Computed values

| compound | symmetry | case | theory | remark | IP [eV] |
|---|---|---|---|---|---|
| F6 Na2 U1 | P-3, no. 147 | (10-10) surface plane, terminated by half a layer of Na, with 2 F beneath, from the bulk band edges | HSE | - | 6.0 |
| F6 In2 Si1 | Fmmm, no. 69 | (001) surface plane, In-terminated, with 2 F beneath, from the bulk band edges | r2SCAN+rVV10 | - | 5.4 |
| Cl1 H1 Mn1 O1 | Pnma, no. 62 | (100) surface plane, terminated by Cl (out of OHCl), with Mn, OH (out of OHCl), OHCl, Mn, Mn, OHCl and OHCl beneath, from the bulk band edges | HSE | - | 8.0 |
| Ba1 Fe1 N2 | Cmce, no. 64 | (010) surface plane, Ba-terminated, with 2 N beneath, from the bulk band edges | r²SCAN | The ionisation energy lies outside the usual range, so it may be wrong | 1.1 |